Calculated properties

HSE06 hybrid DFT gives Mo2WV2O12 in P2_1/c a calculated band gap of 2.57 eV.